Calculated properties

## Pd3Ba2As3 (Immm, #71), neutral arsenic vacancy (3-fold site), simulation box of 32 atoms
r²SCAN results
density of states within about 0.4 eV of the Fermi energy: 0.349 states/eV per atom

## Nb8N (P42/mnm, #136), tungsten dopant on a niobium site (14-fold site), 1/32 substitution
LDA results
density of states within about 0.4 eV of the Fermi energy: 0.859 states/eV per atom

## Ni4Si (I4/m, #87), zinc dopant on a nickel site, 25% Zn doping
WC results
density of states within about 0.4 eV of the Fermi energy: 0.503 states/eV per atom

## pentavanadium trisilicide (P63/mcm, #193), arsenic dopant on a silicon site, 1/12 substitution
LDA results
density of states within about 0.4 eV of the Fermi energy: 0.976 states/eV per atom
net spin magnetic moment per cell: 0.000 μB
maximum local spin moment: 0.000 μB

## Ni7Pt4Fe5 (Pmmm, #47)
BLYP results
density of states within about 0.4 eV of the Fermi energy: 0.874 states/eV per atom
spin polarization around the Fermi energy: -56.74 %
maximum local spin moment: 3.048 μB

## Zr3Co2In3 (P31m), neutral In-on-Co antisite, 24-atom cell
LDA results
density of states within about 0.4 eV of the Fermi energy: 0.585 states/eV per atom

## AlCu2S3 (Cc, #9), gallium dopant on an aluminum site, 1/6 substitution
WC results
density of states within about 0.4 eV of the Fermi energy: 0.505 states/eV per atom

## Ga2Au2CaSr (C2/m, #12)
r²SCAN results
density of states within about 0.4 eV of the Fermi energy: 0.504 states/eV per atom

## AlZnCuPd (P4mm, #99), neutral aluminum-on-palladium antisite defect, simulation box of 32 atoms
HSE06 results
density of states within about 0.4 eV of the Fermi energy: 0.226 states/eV per atom

## La2Au3AgAl4 (C222), Sn substituting for Al (site 2 of 3), 1 in 12
r²SCAN results
density of states within about 0.4 eV of the Fermi energy: 0.479 states/eV per atom

## NbTaTi2N4 (I4/mmm, #139)
TM results
density of states within about 0.4 eV of the Fermi energy: 0.444 states/eV per atom

## Cu5AlP (P4/mmm), neutral H interstitial, 28-atom cell
HSE06 results
density of states within about 0.4 eV of the Fermi energy: 0.208 states/eV per atom